Compound & Symmetry & Method & Remark & net spin moment [μB per atom] \\
\hline
cubic YRu & #221 & r2SCAN & - & 0.0 \\
tetragonal Li$_{2}$In$_{3}$ & #123 & r2SCAN & - & 0.0 \\
monoclinic AuOBr & #15 & r²SCAN+D4 & - & 0.0 \\
rhombohedral CsGa$_{7}$ & #166 & r²SCAN+rVV10 & - & 0.0 \\
trigonal NaCaCu$_{2}$Sb$_{2}$ & #164 & r2SCAN & - & 0.0 \\
NaCa2AgSb2 & Pmn21 & HSE06 & - & 0.0 \\
kieserite-type ZnSeO$_{4}$·H$_{2}$O & - & r²SCAN+rVV10 & - & 0.0 \\
hexagonal TiIrGa & #189 & r2SCAN & - & 0.0 \\
trigonal Al$_{2}$GeS$_{4}$ & #164 & r²SCAN+rVV10 & - & 0.0 \\
orthorhombic LiBaUN$_{3}$ & #63 & r²SCAN+rVV10 & - & 0.0 \\
NaNbTe2 & P6_3/mmc & r²SCAN+rVV10 & - & 0.0 \\
SrPdCuAs2 & I-4m2 & r2SCAN & - & 0.0 \\
Li2TlDyO4 & I-4m2 & r2SCAN & 4f moments left out & 0.0 \\
SbCO2I3 & P4/mmm & r²SCAN+rVV10 & - & 0.0 \\
orthorhombic hafnium titanate & #35 & r2SCAN & - & 0.0 \\
tetragonal CaMg$_{5}$TlF & #129 & r²SCAN+rVV10 & - & 0.0 \\